Calculated properties

The reaction C2H5S* + H2 → EtSH + H* at a full inhibitor layer of ethanethiol (bound by EtSH → C2H5S* + ½ H2; 5.0 per nm²) on TiN(100) (clean surface) (A = 1.78 nm², P = 10 Pa) was studied in transition-state theory on r²SCAN+rVV10 (remark: this method missed its lab check on layers' densities and losses; from a constrained structure, not a true saddle; with estimated vibrations), where its Arrhenius activation energy referenced to the adsorbed state at 250 °C equals 0.85 eV, its log10 of the frequency factor for reaction of the adsorbed molecule in s⁻¹ at 250 °C equals 14.0, its log10 of the surface reaction rate constant relative to the adsorbed state, k in s⁻¹, T = 250 °C equals 5.8 and its log10 of the reactive sticking coefficient at 250 °C equals -13.3.

The reaction SiH3(NiPr2) → SiH2(NiPr2)* + H* (SiH3(NiPr2) = (diisopropylamino)silane) at a full inhibitor layer of butanethiol (bound by BuSH → C4H9S* + ½ H2; 6.1 per nm²) on clean tungsten (110) surface (A = 1.48 nm², P = 10 Pa) was studied in transition-state theory on r²SCAN+rVV10 (remark: not checked against measurements; from a constrained structure, not a true saddle; with estimated vibrations), where its Arrhenius activation energy referenced to the adsorbed state at 250 °C equals 5.68 eV, its log10 of the frequency factor for reaction of the adsorbed molecule in s⁻¹ at 250 °C equals 12.0, its log10 of the surface reaction rate constant relative to the adsorbed state, k in s⁻¹, T = 250 °C equals -42.7 and its log10 of the reactive sticking coefficient at 250 °C equals -57.9.